First-principles data

Si3CGe2 (space group P3m1), neutral Ge-on-Si antisite (next to 3 C and 1 Ge), 24-atom cell, from the pure elements by MACE-MPA-0 (machine-learned potential) => formation energy E_f 0.01 eV
Sn3GeO8 (space group Pmmm), neutral Sn vacancy (site 2 of 3), 24-atom cell, from the pure elements by SevenNet-l3i5+D3(BJ) (machine-learned potential) => formation energy E_f 12.23 eV
tetragonal HfO₂, neutral Hf-site vacancy, 24-atom cell, Hf-rich by DFT (r2SCAN) => formation energy E_f 17.11 eV
Li4Mg2SiSn (space group Cmm2), neutral Si vacancy, 32-atom cell, from the pure elements by SevenNet-l3i5 (machine-learned potential) => formation energy E_f 1.60 eV
tetragonal RhLi₄H₄ (space group I4/m, #87), neutral Rh-site vacancy, 36-atom cell, from the pure elements by AM05 (remark: doubtful: it includes the strain energy of another functional's geometry) => formation energy E_f 1.77 eV
orthorhombic Mo₂Nb₂Ge₃Si₅ (space group Amm2, #38), neutral Ge-site vacancy (site 3 of 3), 36-atom cell, from the pure elements by optB88-vdW (remark: doubtful: it includes the strain energy of another functional's geometry) => formation energy E_f 2.07 eV
cubic Al₂Ba (space group Fd3̄m, #227), neutral Al-site vacancy, 24-atom cell, Al-rich by PET-OMAD-S (machine-learned potential) => formation energy E_f 0.89 eV
trigonal ordered Cd₀.₂₅Zn₀.₇₅O (space group P3m1, #156), neutral Zn-site vacancy (site 1 of 3), 32-atom cell, from the pure elements by DFT (PBE) => formation energy E_f 5.49 eV